Computed values

At the optB88-vdW//rev-vdW-DF2 level, the reaction SiH3Cl* → SiH2Cl* + H* on Si-terminated CoSi2(111) precovered with 9.9 Cl per nm² (1.12 nm² cell) (remark: the same calculation in rev-vdW-DF2 missed its lab check on clean surfaces' barriers; the layer has a lower arrangement that the search missed; the surface itself rearranges; the layer rearranges into a higher form than its reference, and a lower one may exist; may include a further rebuilding of the surface; DFT didn't follow the whole path; the clean surface's value is doubtful) shows a transition-state energy relative to that on the clean surface, both referenced to the gas phase of 1.06 eV.

At the r2SCAN+rVV10 level, the reaction Ca-O + HF → Ca-F + H-O of one molecule with one Ca-O bond in glassy CaMgSi2O6 (site: 2.43 Å Ca–O bond (typical), attacked Ca CN 7 (O), leaving O with 1 Si and 3 Ca neighbours at 105°, 110° and 117° to the bond, transition state) (remark: a learned potential made the glass; other bonds change too) shows a partial charge of the attacked calcium from Bader analysis of 1.63 e, a leaving O Bader charge of -1.60 e, a QTAIM charge of the molecule's F atom of -0.80 e and a partial charge (Bader) on the transferred H of 0.74 e.

At the PBEsol on HSE06 geometries level, zinc on the gallium site adjacent to indium on the gallium site in monoclinic gallium sesquioxide (charge 0, spin 1/2, on the Ga site with 4 O at a mean 1.84 Å and the Ga site with 6 O at a mean 2.00 Å, about Cs symmetry, nucleus: Ga with 6 O at 1.92 to 2.08 Å, 2.05 Å from the atom with the most spin, mean of 2 alike) shows an e²qQ/h for ⁶⁹Ga of 11.2 MHz and an atomic spin population (Voronoi partitioning) of -0.005 electrons.

According to rev-vdW-DF2, gaseous C10H16N2S4Te (SMILES S=C(S[Te]SC(=S)N1CCCC1)N1CCCC1) (from the crystal structure (P21/c, Z = 4, primitive cell)) has a dipole moment of 3.87 D and a mean distance between bonded tellurium and sulfur atoms of 2.562 Å.

At the LAK with a full core hole on r2SCAN geometries level, an O atom (of a hydroxyl; neighbours Zn at 1.97 Å (which has 4 O), Zn at 2.01 Å (5 O), Zn at 2.05 Å (4 O); H at 0.980 Å; 0.98 Å from the defect) at interstitial H (charge +1; as a hydroxyl; nearest metals Zn at 2.3 Å, Zn at 2.4 Å, Ga at 2.5 Å, Zn at 2.5 Å and Zn at 2.6 Å) in a-GaZnO (Ga:Zn = 1:2) (1 eV broadening, energies calibrated against the measured ZnO peak) (remark: not checked against measurements; a learned potential made the glass) shows an O K-edge XAS peak cross-section (1st of 2 peaks) of 1.46 Mb and a maximum cross-section σ_max of O K-edge absorption peak 2 of 2 of 0.48 Mb.

According to hybrid DFT (HSE06), lithium on the hafnium site in ordered Hf0.5Zr0.5O2 (P-1) (ordered phase of the alloy) (remark: a charge may not be stable; the host's gap may be too narrow) has a (+/0) donor level above the valence band of 1.55 eV, a (+/0) donor level below the conduction band of 3.90 eV, a (0/-) acceptor level above the valence band of 1.60 eV and a (0/-) acceptor level below the conduction band of 3.85 eV.

At the harmonic transition-state theory on optB88-vdW//rev-vdW-DF2 level, N2H4* → 2 NH2* over iridium(111) bearing 1.9 (EtCp) per nm² (1.61 nm² surface supercell) (remark: the same calculation in rev-vdW-DF2 missed its lab check on clean surfaces' barriers; any barrier to entering the layer is left out) shows a decadic logarithm of the reactive sticking coefficient at 300 °C in the absence of blocking by the layer of 0.0.

At the HSE06 ΔSCF level, a Ga atom (bonded to 5 O at 1.79 to 2.16 Å; 2.7 Å from the defect's centre; 4.7 Å into the amorphous InGaZnO4 from the interface) at an O vacancy with added N (charge +5; 2.8 Å into the amorphous InGaZnO4 from the interface) in a stack of amorphous SiO2 on amorphous InGaZnO4 (model 2) (remark: atoms' shifts narrowly missed their lab check; one small model of the interface; includes a wider rearrangement of the stack; an unsure alignment; atoms move off their sites; the defect has rebonded away from its first site) shows a Ga 2p core-level shift with respect to the mean binding energy in the interior of a-InGaZnO4 without the defect of 1.08 eV.

At the PBEsol in Quantum ESPRESSO on r2SCAN+rVV10 geometries level, a shorted LaNiO3(001)/BaTiO3(001)/LaNiO3(001) MFM stack (tetragonal P4mm ferroelectric, NiO2 electrode termination) (film: 17 cation layers, termination: BaO, electrodes: LaNiO3 (cubic perovskite) strained to the film, model: abrupt single-domain) (remark: the same calculation in HSE06 missed its lab check; sensitive to spin; a band edge is near the Fermi level in r2SCAN+rVV10, so carriers may spill into the film) shows an electron SBH at the interface on the tail side of the polarization vector of 1.66 eV, an electron barrier height for polarization directed toward the interface of 1.14 eV, a hole Schottky barrier height with polarization pointing away from the interface of 0.14 eV and a hole Schottky barrier height with polarization pointing toward the interface of 0.67 eV.

According to rev-vdW-DF2, the band of the antisymmetric Si-O stretch of O bonded to two Si (one mode per cell) at the reacting site before the step O-SiMe3* + InMe3 → O-InMe2* + SiMe4 (earlier: SiMe3(NMe2) binds at O-H and loses NMe2 as HNMe2) on hydroxylated α-cristobalite SiO2(101) (single silanols, 4.9 OH/nm²) (1.6 nm² supercell) has a mean bond length ⟨r⟩ of the stretching bonds of 1.640 Å.

At the rev-vdW-DF2 level, an ordered monolayer of the thiol C11H24S (R-SH → RS* + ½ H2, R = undecyl) on adsorbate-free Al(111) surface (3.63 × 10¹⁴ molecules/cm², 1 per cell) (remark: this kind of calculation missed its lab check) shows a height of the monolayer's topmost atom above that of the uncoated surface, excluding hydrogen atoms of 11.6 Å.

At the TASK level, silicon on the carbon site near the interface of SiO2 with the polar faces of 4H-SiC (model 3) (distance 5.8 Å into the 4H-SiC layer from interface 2, 4H-SiC C-face (000-1) / SiO2, site with 4 bonds to Si) (remark: one site in one model; the same calculation in HSE06 missed its lab check) shows a trap energy ET − EV for the +1/0 transition, with EV of 4H-SiC of 0.12 eV.

At the hybrid DFT (HSE06) level, a zinc substitutional in cubic diamond (carbon) (charge 0, spin 1, about C2v symmetry, nucleus: C with 4 C at 1.54 to 1.55 Å, 2.53 Å from the atom with the most spin, mean of 2 alike) shows a carbon-13 contact hyperfine coupling of 3.31 MHz, a ¹³C anisotropic hyperfine parameter b (A∥ = a + 2b) of -0.54 MHz, an atomic spin population (Voronoi partitioning) of 0.011 electrons, an integrated s spin density inside the atomic PAW sphere of 0.001 electrons and a PAW-sphere p spin population of the atom of 0.008 electrons.

At the ωB97X-D3(BJ) level, the transition state of the gas-phase ligand exchange Ni(dmap)2 + AlH3 → NiH(dmap) + AlH2(dmap) (singlet path; dmap: 1-dimethylamino-2-propoxide) (remark: spin-contaminated) shows an imag. freq. (abs. value) of 54 1/cm, a d(Ni–Al) of the additional bond between the reactants of 2.60 Å, a Mayer bond order of the extra nickel–aluminum bond connecting the two reactant fragments of 0.25, a net Hirshfeld charge on the first reactant moiety of 0.18 e and an absolute value of the total spin population summed over the first reactant's atoms of 0.08.

According to hybrid DFT (HSE06), carbon on the arsenic site in ordered AlSb0.5As0.5 (P-4m2) (ordered compound, μi set to the pure elements) (remark: not checked against measurements) has a formation energy (EF = Eg/2) of 2.38 eV, a most stable charge state with the Fermi level at midgap of -1 e, an E_f(q = 0, EF = E_VBM) of 2.96 eV and an E_f(q = -1, EF = E_VBM) of 3.05 eV.

According to DFT (r2SCAN), a Ga atom (bonded to 4 O at 1.78 to 1.92 Å) in a-GaZnO (Ga:Zn = 2:1) (defect-free, melt-quenched sample 4) (remark: such values missed their lab check; a learned potential made the glass) has a NQCC C_Q for Ga-71 of 18.2 MHz and an electric field gradient asymmetry parameter of 0.69.

At the RPBE on rescaled r2SCAN geometries level, a free-standing 2.4 nm thick (111) film of Al2Sc (Fd-3m) (21 atomic planes, Al termination top and bottom, bulk-truncated d12(Al–Sc) = 1.64 Å, 300 K, I ∥ [1-21]) (remark: not checked against measurements) shows a conductance per unit width in the ballistic limit (Fermi energy shifted by -0.2 eV) of 15.0 G₀/nm, a conductance per unit width in the ballistic limit (Fermi energy shifted by -0.1 eV) of 14.9 G₀/nm, a conductance per unit width in the ballistic limit (Fermi energy shifted by +0.1 eV) of 10.6 G₀/nm and a conductance per unit width in the ballistic limit (Fermi energy shifted by +0.2 eV) of 10.4 G₀/nm.

At the rev-vdW-DF2 level, an ordered monolayer of the thiol C10H5F17S (R-SH → RS* + H*, R = 1H,1H,2H,2H-perfluorodecyl, H* on a surface anion) on bare tetragonal SrTiO3(001), SrO-ended (2.2 × 10¹⁴ molecules/cm², 2 per cell) (remark: not checked against measurements) shows a reaction energy per molecule relative to the uncoated surface and gas-phase molecules (negative = favorable) of -2.18 eV and a monolayer formation energy per unit area from the uncoated surface and the gas (negative if favourable) of -4.8 eV/nm².

According to DFT (r2SCAN), an O atom (bonded to 2 In and 2 Zn; 2.64 Å from the defect) at interstitial H (charge -1; as H on metal; nearest metals Zn at 1.8 Å, In at 1.9 Å, Zn at 2.3 Å, Zn at 2.9 Å and In at 3.5 Å) in amorphous In-Zn oxide (In:Zn = 2:1) (remark: such values missed their lab check; a learned potential made the glass; usually not the lowest form at this charge) has a NQCC C_Q for ¹⁷O of 1.51 MHz and an electric field gradient asymmetry parameter of 0.81.

At the r2SCAN+rVV10 level, the etch step (*Ge)2(*GeH)Si(OH) + H2O(g) + H2O(g) → (*Ge)2Si(OH)2 + *GeH2 + H2O(g) (H2O breaking the Si-Ge dimer bond, with a second H2O as the proton's relay) on Si0.5Ge0.5(100) with Si–OH and Ge–H on every dimer, alternating between the two sides of the row (reacting Si: initial d(Si-O) = 1.66 Å, d(Si-Ge) = 2.39, 2.39, 2.46 Å, 2.46 Å bond broken, 1.22 nm² supercell) (remark: one random arrangement of the alloy; so low a frequency is only rough) shows a transition-state imaginary frequency ν‡ (lower limit) of 116 1/cm.

At the DFT (PBEsol) level, a single Co adatom on Cu(100) with Sb in a quarter of its top layer (remark: not checked against measurements; the adatom is metastable, as it's lower once it enters or rearranges the surface; it may sink or react before it hops; the added element's arrangement is assumed) shows an energy barrier for the exchange mechanism with a surface atom of 0.192 eV.

According to r2SCAN on HSE06 geometries, boron on the magnesium site adjacent to boron on the magnesium site in MgO (magnesium monoxide) (Fm-3m) (charge +1, spin 1/2, about C2 symmetry, nucleus: O with 1 B at 1.43 Å and 4 Mg at 2.01 to 2.41 Å, 1.43 Å from the atom with the most spin, mean of 2 alike) (remark: this charge is never the stable one; in a test radical the isotropic part was over 25% off the all-electron value) has an isotropic ¹⁷O hyperfine constant A_iso of -27.6 MHz and an axial component of the ¹⁷O hyperfine tensor, (A∥ − A_iso)/2 of -11.8 MHz.

At the HSE06 on r2SCAN geometries level, a Ga atom (bonded to 4 O at 1.85 to 1.93 Å) in a-InGaZnO (In:Ga:Zn = 2:3:1) (defect-free, melt-quenched sample 3) (remark: such values missed their lab check; a learned potential made the glass) shows a NQCC C_Q for Ga-71 of 24.6 MHz.

According to rev-vdW-DF2, RhH(PF3)4* → Rh(PF3)4* + H* on Rh(111) precovered with 1.9 PF3/nm² (1.57 nm² surface supercell) (remark: this method missed its lab check on clean surfaces' barriers) has a transition-state energy relative to the adsorbed reactant of 0.11 eV and a transition-state energy relative to the gas-phase reactant of -1.79 eV.

According to rev-vdW-DF2, 2-atom Pd cluster on the clean buckled-dimer Si(100)-p(2×2) surface (putative global minimum, unreacted with the surface) (remark: the same calculation in r2SCAN+rVV10 missed its lab check; an atom lies within the surface) has an energy per metal atom referenced to the bulk phase of the metal of 0.10 eV and a mean adsorption energy per atom relative to free atoms (positive = exothermic) of 3.93 eV.

According to G0W0@ωB97X-D3(BJ)//ωB97X-D3(BJ), gaseous AlH2(NEt2) (name: (diethylamido)dihydridoaluminium) has a binding energy of occupied level 1 counted down from the HOMO, degenerate levels counted once of 8.7 eV.

At the r2SCAN-D4//ωB97X-D3(BJ) level, the gas-phase reaction TiH2Cl2 + H2 → TiH3Cl + HCl (remark: the same calculation in ωB97M-V missed its lab check on transition metals' reaction enthalpies) shows an enthalpy of reaction at 298 K of 209.9 kJ mol⁻¹.

According to r2SCAN ΔSCF on r2SCAN+rVV10 geometries, a C atom (in C3H7O; bonded to 3 H and C; one of 2 alike) of reacted Ti(OiPr)4 (split into C9H21O3Ti (on O and Zr) and C3H7O (on Zr)) on bare m-ZrO2(-111) surface (θ = 0.56 nm⁻²) (remark: its lab check passed, but had no case like this; other products may be lower) has a C 1s core-level binding energy (CLBE, from the surface's pre-adsorption vacuum level, aligned to one measured peak) of 289.45 eV.

At the HSE06 at r2SCAN's lattice level, an oxygen interstitial adjacent to lanthanum on the aluminum site in corundum (aluminum(III) oxide) (charge 0, C1 symmetry, local vibrational mode: the 2nd highest of 2, mainly a stretch of Al-O) (remark: its lab check passed, but had no case like this; may lie within the host's longitudinal optical band) shows a ν_harm of 906 1/cm.

At the binary-encounter-Bethe (BEB) theory on G0W0 levels//ωB97X-D3(BJ) level, gaseous SeO(OH) (name: hydroxooxoselenium) (remark: not checked against measurements) shows an electron energy at the ionization cross section maximum of 84 eV.

At the RPBE level, the C54 TiSi2(001) / 7 atomic planes of N-terminated rock-salt TaN(111) / C54 TiSi2(001) junction (bottom/middle/top, coincidence cell of 3:7:3 surface cells, strained by ≤ 0.4%, close-packed rows at 18° (middle vs bottom) and 18° (top vs middle), c > b > a) (remark: the same calculation in r2SCAN missed its lab check; an idealized interface; a layer is distorted or partly rebuilt; counted to the lower form of the bare face) shows a work of adhesion between the lower TiSi2 and the TaN of 1.33 J/m² and a Wad between TaN and the overlying TiSi2 of 1.34 J/m².

At the ωB97M-V//ωB97X-D3(BJ) level, the gas-phase dissociation TaCl4(Me-amd)⁺ → TaCl3(Me-amd) + Cl⁺ (Me-amd: N,N'-dimethylacetamidinato) (remark: not checked against measurements) shows an energy change on dissociation at 0 K of 8.50 eV.